Computed values

InBiNa₂S₄ (space group P2/c) by r2SCAN+rVV10 -> calculated band gap 2.1 eV
Al2SeS (space group R3m) by HSE06 hybrid DFT -> calculated band gap 2.5 eV
Ti₅ZrN₅ (space group Cm) by r2SCAN meta-GGA -> calculated band gap 0.0 eV
InSc₁₅Fe₇SrS₃₂ (space group Cm) by HSE06 hybrid DFT -> calculated band gap 1.7 eV
cesium silver indium chloride double perovskite by HSEsol -> calculated band gap 2.3 eV
Mg12SbTe10I (space group P-4m2) by HSE06 hybrid DFT -> calculated band gap 2.1 eV
ordered In₀.₅Al₀.₅As (space group R3m) by r2SCAN+rVV10 -> calculated band gap 1.1 eV
LaHfTaO6 (space group Pmc21) by r2SCAN meta-GGA -> calculated band gap 4.3 eV
RbTaW2Se6 (space group P63/mcm) by HSE06 hybrid DFT -> calculated band gap 1.5 eV
K12OS5 (space group P-62m) by r2SCAN+rVV10 -> calculated band gap 2.6 eV
YCa₃LiO₅ (space group C2) by HSE06 hybrid DFT -> calculated band gap 5.4 eV
Bi₃Ge₅BTeO₁₈ (space group P1) by r2SCANh -> calculated band gap 4.6 eV
tin disulfide (space group R3̄m) by HSE06+D3 -> calculated band gap 2.2 eV [observed: SnS2 (hexagonal, P-3m1): band gap 2.22 eV (300 K)]
Ge₂₃MoN₃₂ (space group R3̄m) by r2SCANh -> calculated band gap 1.3 eV
ordered Sc₂Sn₀.₁₂₅Si₁.₈₇₅O₇ (space group R3̄c) by HSE06 hybrid DFT -> calculated band gap 5.7 eV
Rb2BeSiTe2Se2 (space group Cc) by r2SCAN+rVV10 -> calculated band gap 2.0 eV